Simulation summary

r²SCAN run on α-quartz SiO2 (P3221), interstitial B, in its lowest form at each charge (remark: not checked against measurements) finished: defect relaxation volume in charge state +1 at E_F = E_VBM = 19.1 Å^3, charge-state +1 relaxation volume, Fermi level pinned to the conduction band edge = 34.0 Å^3, formation energy shift per percent of tensile biaxial (001) strain, q = +1, at E_F = E_V = -49 meV/%, lowest slope of formation energy vs. tensile strain among defect orientations, uniaxial stress along [100], charge +1, Fermi level at the valence band maximum = -120 meV/%, max. dE_f/dε over orientations (uniaxial stress ∥ [100], tensile ε > 0, q = +1, E_F = E_VBM) = 36 meV/%
r²SCAN+rVV10 run on ferroelectric HfO₂ (space group Pca2_1) with aluminum on 12.5% of the cation sites filling contiguous a-normal cation layers in succession and compensated by vacancies on 3.12% of the oxygen sites, stress-free Hf₂₈Al₄O₆₂ cell, monodomain, 1 = long axis, 3 = polarization direction with fluorite as the nonpolar reference (remark: not checked against measurements) finished: elastic stiffness C44 = 89 GPa, elastic stiffness C55 = 51 GPa, elastic stiffness C66 = 97 GPa